First-principles data

crystal, system, method, remark, result
amorphous In-Ga-Zn oxide (In:Ga:Zn = 1:4:1), "O atom (bonded to 3 Ga; to 1 In and 2 Ga without the defect; 1.63 Å from the defect) at an O vacancy (charge +2; the missing O was bonded to 3 Ga; nearest metals Ga at 1.7 Å, Ga at 2.3 Å, Ga at 2.3 Å, Ga at 3.4 Å and Ga at 3.6 Å)", r²SCAN, such values missed their lab check; a learned potential made the glass, quadrupole coupling C_Q of ¹⁷O 6.04 MHz; field-gradient asymmetry η 0.25
non-crystalline Ga-Zn oxide of metal composition Ga:Zn = 1:1, "O atom (bonded to 2 Ga and 1 Zn; 3.17 Å from the defect) (the lower in coupling of 2 such) at an O vacancy (charge +2; the missing O was bonded to 2 Ga and 1 Zn; nearest metals Ga at 1.9 Å, Zn at 2.0 Å, Ga at 2.7 Å, Ga at 3.3 Å and Zn at 3.4 Å)", LAK on r²SCAN geometries, such values missed their lab check; a learned potential made the glass, quadrupole coupling C_Q of ¹⁷O 4.84 MHz
non-crystalline Ga-Zn oxide of metal composition Ga:Zn = 5:1, "O atom (bonded to 3 Ga at 1.81 to 2.09 Å), defect-free quenched configuration #6", LAK on r²SCAN geometries, such values missed their lab check; a learned potential made the glass, quadrupole coupling C_Q of ¹⁷O 3.80 MHz
amorphous In-Zn oxide (In:Zn = 5:1), "O atom (bonded to 3 In; 3.35 Å from the defect) at an O vacancy holding one H (charge +1; as H on metal; the missing O was bonded to 2 In and 2 Zn; nearest metals Zn at 1.9 Å, In at 2.2 Å, In at 2.3 Å, Zn at 2.7 Å and In at 3.8 Å)", LAK on r²SCAN geometries, such values missed their lab check; a learned potential made the glass, quadrupole coupling C_Q of ¹⁷O 4.81 MHz
amorphous In2O3 (a-In2O3), "O atom (bonded to 4 In; 3.66 Å from the defect) at interstitial H (charge -1; as a hydroxyl; nearest metals In at 2.3 Å, In at 2.7 Å, In at 2.7 Å, In at 2.8 Å and In at 3.1 Å)", r²SCAN, "such values missed their lab check; a learned potential made the glass; it may ionize in a larger cell; metals trap two of the electrons, and in HSE06 such forms are almost never as stable as charge +1; includes a lasting rearrangement of the glass", quadrupole coupling C_Q of ¹⁷O -3.05 MHz; field-gradient asymmetry η 0.44
amorphous In-Ga-Zn oxide (In:Ga:Zn = 5:1:6), "O atom (bonded to 2 In and 2 Zn at 2.00 to 2.40 Å), defect-free, quenched sample 6", r²SCAN with semicore states, such values missed their lab check; a learned potential made the glass, quadrupole coupling C_Q of ¹⁷O -1.22 MHz
non-crystalline In-Ga oxide of metal composition In:Ga = 1:5, "O atom (bonded to 1 In and 2 Ga; 3.34 Å from the defect) at interstitial H (charge +1; as a hydroxyl; nearest metals Ga at 2.3 Å, In at 2.6 Å, Ga at 2.7 Å, In at 2.9 Å and In at 2.9 Å)", r²SCAN, such values missed their lab check; a learned potential made the glass, quadrupole coupling C_Q of ¹⁷O 5.94 MHz; field-gradient asymmetry η 0.33
amorphous phase of InGaZnO4 (270 K/ps quench), "O atom (bonded to 2 In and 1 Ga; 3.74 Å from the defect) at an O vacancy with one H 4.6 Å away (charge +1; as H on metal; the missing O was bonded to 1 In and 3 Zn; the metals nearest to the vacant site are Zn at 1.9 Å, Zn at 2.3 Å, In at 2.6 Å, Zn at 2.9 Å and Ga at 3.2 Å)", HSE06 on r²SCAN geometries, such values missed their lab check; a learned potential made the glass; includes a lasting rearrangement of the glass, quadrupole coupling C_Q of ¹⁷O 4.56 MHz
amorphous 4:1:1 indium-gallium-zinc oxide, "O atom (bonded to 3 In; to 4 In without the defect; 3.02 Å from the defect) at an O vacancy holding one H (charge -1; as H on metal; the missing O was bonded to 3 In; nearest metals In at 2.0 Å, In at 2.1 Å, In at 2.3 Å, In at 3.1 Å and In at 3.3 Å)", HSE06 on r²SCAN geometries, "such values missed their lab check; a learned potential made the glass; metals trap two of the electrons, and in HSE06 such forms are almost never as stable as charge +1; includes a lasting rearrangement of the glass", quadrupole coupling C_Q of ¹⁷O 4.96 MHz
amorphous In-Ga oxide (In:Ga = 2:1), "O atom (bonded to 3 In and 1 Ga; 3.24 Å from the defect) at an O vacancy holding one H (charge +1; as H on metal; the missing O was bonded to 3 In and 1 Ga; nearest metals In at 2.2 Å, In at 2.2 Å, In at 2.2 Å, Ga at 2.3 Å and Ga at 4.0 Å)", LAK on r²SCAN geometries, such values missed their lab check; a learned potential made the glass, quadrupole coupling C_Q of ¹⁷O 1.84 MHz
amorphous 1:1:2 indium-gallium-zinc oxide, "O atom (bonded to 1 Ga and 2 Zn; 2.92 Å from the defect) at an O vacancy (charge +2; the missing O was bonded to 1 Ga and 2 Zn; nearest metals Zn at 2.4 Å, Zn at 2.5 Å, Ga at 3.0 Å, Zn at 3.1 Å and Ga at 3.3 Å)", HSE06 on r²SCAN geometries, such values missed their lab check; a learned potential made the glass, quadrupole coupling C_Q of ¹⁷O 5.46 MHz
amorphous In-Zn oxide (In:Zn = 1:2), "O atom (bonded to 1 In and 3 Zn; 2.83 Å from the defect) at an O vacancy holding two H (charge 0; as two H on metals; the missing O was bonded to 1 In and 3 Zn; nearest metals Zn at 1.9 Å, Zn at 2.0 Å, In at 2.1 Å, Zn at 2.7 Å and Zn at 2.9 Å)", LAK on r²SCAN geometries, such values missed their lab check; a learned potential made the glass, quadrupole coupling C_Q of ¹⁷O -1.62 MHz
non-crystalline In-Ga oxide of metal composition In:Ga = 1:2, "O atom (bonded to 3 Ga; 2.71 Å from the defect) at an O vacancy holding one H (charge +1; as H on metal; the missing O was bonded to 2 In and 2 Ga; nearest metals Ga at 1.9 Å, In at 2.1 Å, In at 2.3 Å, Ga at 2.5 Å and Ga at 3.7 Å)", HSE06 on r²SCAN geometries, such values missed their lab check; a learned potential made the glass; the structure isn't a minimum in HSE06, quadrupole coupling C_Q of ¹⁷O 5.15 MHz
non-crystalline In-Zn oxide of metal composition In:Zn = 2:1, "O atom (bonded to 4 In; 2.96 Å from the defect) at an O vacancy with one H 3.1 Å away (charge -1; as H on metal; the missing O was bonded to 3 In; the metals nearest to the vacant site are In at 1.5 Å, In at 2.1 Å, In at 2.4 Å, Zn at 2.4 Å and In at 3.6 Å)", HSE06 on r²SCAN geometries, "such values missed their lab check; a learned potential made the glass; it may ionize in a larger cell; metals trap two of the electrons, and in HSE06 such forms are almost never as stable as charge +1; includes a lasting rearrangement of the glass", quadrupole coupling C_Q of ¹⁷O 1.13 MHz
amorphous In-Ga-Zn oxide (In:Ga:Zn = 2:1:3), "O atom (bonded to 2 In and 1 Zn at 1.89 to 2.10 Å), defect-free, quenched sample 7", r²SCAN with semicore states, such values missed their lab check; a learned potential made the glass, quadrupole coupling C_Q of ¹⁷O 4.52 MHz
non-crystalline Ga-Zn oxide of metal composition Ga:Zn = 1:5, "O atom (bonded to 1 Ga and 2 Zn; 2.35 Å from the defect) at an O vacancy holding one H (charge -1; as H on metal; the missing O was bonded to 1 Ga and 3 Zn; nearest metals Zn at 1.6 Å, Zn at 2.2 Å, Zn at 2.2 Å, Ga at 2.3 Å and Zn at 3.3 Å)", HSE06 on r²SCAN geometries, "such values missed their lab check; a learned potential made the glass; it may ionize in a larger cell; metals trap two of the electrons, and in HSE06 such forms are almost never as stable as charge +1", quadrupole coupling C_Q of ¹⁷O 3.87 MHz
amorphous 1:2:1 indium-gallium-zinc oxide, "O atom (bonded to 1 Ga and 3 Zn; 3.49 Å from the defect) at an O vacancy (charge +2; the missing O was bonded to 2 Ga and 2 Zn; nearest metals Ga at 2.1 Å, Zn at 2.2 Å, Zn at 2.5 Å, Ga at 2.6 Å and Ga at 3.4 Å)", HSE06 on r²SCAN geometries, "such values missed their lab check; a learned potential made the glass; the sign means little, as η is near 1", quadrupole coupling C_Q of ¹⁷O 1.92 MHz
amorphous Ga2O3 (a-Ga2O3), "O atom (bonded to 3 Ga at 1.83 to 2.03 Å), defect-free quenched configuration #5", r²SCAN with semicore states, such values missed their lab check; a learned potential made the glass, quadrupole coupling C_Q of ¹⁷O 4.77 MHz
non-crystalline Ga-Zn oxide of metal composition Ga:Zn = 1:2, "O atom (bonded to 1 Ga and 3 Zn; 3.28 Å from the defect) at interstitial H (charge +1; as a hydroxyl; nearest metals Ga at 2.3 Å, Zn at 2.4 Å, Ga at 2.4 Å, Ga at 2.6 Å and Zn at 2.7 Å)", HSE06 on r²SCAN geometries, such values missed their lab check; a learned potential made the glass, quadrupole coupling C_Q of ¹⁷O 3.30 MHz
amorphous 3:1:2 indium-gallium-zinc oxide, "O atom (bonded to 3 In and 1 Zn; 2.81 Å from the defect) at an O vacancy with one H 2.8 Å away (charge -1; as H on metal; the missing O was bonded to 1 In, 1 Ga and 2 Zn; the metals nearest to the vacant site are Ga at 1.5 Å, In at 1.8 Å, Zn at 2.7 Å, Zn at 2.9 Å and Zn at 3.0 Å)", r²SCAN, "such values missed their lab check; a learned potential made the glass; it may ionize in a larger cell; metals trap two of the electrons, and in HSE06 such forms are almost never as stable as charge +1", quadrupole coupling C_Q of ¹⁷O -1.88 MHz; field-gradient asymmetry η 0.56
amorphous In-Ga-Zn oxide (In:Ga:Zn = 10:1:1), "O atom (bonded to 4 In at 2.12 to 2.30 Å) (the lower in coupling of 2 such), defect-free, quenched sample 7", r²SCAN with semicore states, such values missed their lab check; a learned potential made the glass, quadrupole coupling C_Q of ¹⁷O -2.71 MHz
amorphous In-Zn oxide (In:Zn = 1:5), "O atom (bonded to 4 Zn; 3.34 Å from the defect) at an O vacancy (charge 0; the missing O was bonded to 1 In and 3 Zn; nearest metals Zn at 1.7 Å, In at 1.8 Å, Zn at 2.1 Å, Zn at 2.2 Å and Zn at 3.2 Å)", r²SCAN, "such values missed their lab check; a learned potential made the glass; includes a lasting rearrangement of the glass; the sign means little, as η is near 1", quadrupole coupling C_Q of ¹⁷O 3.22 MHz; field-gradient asymmetry η 0.99
amorphous 3:1:1 indium-gallium-zinc oxide, "O atom (bonded to 3 In and 1 Zn; 3.50 Å from the defect) at an O vacancy with one H 2.8 Å away (charge -1; as H on metal; the missing O was bonded to 3 In; the metals nearest to the vacant site are In at 1.6 Å, In at 1.8 Å, In at 2.3 Å, In at 3.2 Å and Ga at 3.6 Å)", r²SCAN, "such values missed their lab check; a learned potential made the glass; it may ionize in a larger cell; metals trap two of the electrons, and in HSE06 such forms are almost never as stable as charge +1", quadrupole coupling C_Q of ¹⁷O 3.26 MHz; field-gradient asymmetry η 0.49
amorphous In-Ga-Zn oxide (In:Ga:Zn = 3:2:1), "O atom (bonded to 1 Ga and 2 Zn; 3.10 Å from the defect) at an O vacancy holding one H (charge -1; as H on metal; the missing O was bonded to 1 In, 1 Ga and 1 Zn; nearest metals In at 1.9 Å, Ga at 2.0 Å, Zn at 2.4 Å, In at 2.5 Å and Ga at 3.0 Å)", HSE06 on r²SCAN geometries, "such values missed their lab check; a learned potential made the glass; it may ionize in a larger cell; metals trap two of the electrons, and in HSE06 such forms are almost never as stable as charge +1; includes a lasting rearrangement of the glass", quadrupole coupling C_Q of ¹⁷O 4.25 MHz
amorphous 2:3:1 indium-gallium-zinc oxide, "O atom (bonded to 3 In and 1 Zn; 3.14 Å from the defect) at an O vacancy (charge +2; the missing O was bonded to 1 In and 2 Ga; nearest metals Ga at 2.4 Å, In at 2.5 Å, Ga at 3.4 Å, In at 3.4 Å and Ga at 3.4 Å)", r²SCAN, such values missed their lab check; a learned potential made the glass; includes a lasting rearrangement of the glass, quadrupole coupling C_Q of ¹⁷O -3.05 MHz; field-gradient asymmetry η 0.83
non-crystalline Ga-Zn oxide of metal composition Ga:Zn = 2:1, "O atom (bonded to 3 Ga; 2.35 Å from the defect) at interstitial H (charge -1; as a hydroxyl; nearest metals Ga at 2.5 Å, Ga at 2.5 Å, Ga at 2.6 Å, Ga at 3.0 Å and Ga at 3.1 Å)", LAK on r²SCAN geometries, such values missed their lab check; a learned potential made the glass; metals trap two of the electrons; includes a lasting rearrangement of the glass, quadrupole coupling C_Q of ¹⁷O 5.67 MHz
amorphous 2:1:2 indium-gallium-zinc oxide, "O atom (bonded to 3 In and 1 Zn at 2.06 to 2.18 Å), defect-free quenched configuration #5", LAK on r²SCAN geometries, such values missed their lab check; a learned potential made the glass, quadrupole coupling C_Q of ¹⁷O -1.84 MHz
amorphous In-Ga oxide (In:Ga = 1:1), "O atom (bonded to 1 In and 2 Ga; 2.36 Å from the defect) at an O vacancy with one H 2.1 Å away (charge -1; as H on metal; the missing O was bonded to 1 In and 2 Ga; the metals nearest to the vacant site are Ga at 1.4 Å, In at 1.7 Å, Ga at 2.5 Å, Ga at 3.4 Å and Ga at 3.4 Å)", HSE06 on r²SCAN geometries, "such values missed their lab check; a learned potential made the glass; the structure isn't a minimum in HSE06; metals trap two of the electrons, and in HSE06 such forms are almost never as stable as charge +1", quadrupole coupling C_Q of ¹⁷O 4.36 MHz
amorphous In-Ga-Zn oxide (In:Ga:Zn = 1:3:2), "O atom (bonded to 2 In and 1 Ga; 3.24 Å from the defect) at interstitial H (charge -1; as a hydroxyl; nearest metals Zn at 2.7 Å, Ga at 2.7 Å, Ga at 2.9 Å, In at 2.9 Å and Ga at 3.2 Å)", HSE06 on r²SCAN geometries, "such values missed their lab check; a learned potential made the glass; metals trap two of the electrons, and in HSE06 such forms are almost never as stable as charge +1", quadrupole coupling C_Q of ¹⁷O 5.85 MHz
amorphous In-Ga-Zn oxide (In:Ga:Zn = 1:3:6), "O atom (bonded to 1 Ga and 3 Zn at 1.88 to 2.00 Å), defect-free, quenched sample 5", r²SCAN with semicore states, such values missed their lab check; a learned potential made the glass, quadrupole coupling C_Q of ¹⁷O -2.92 MHz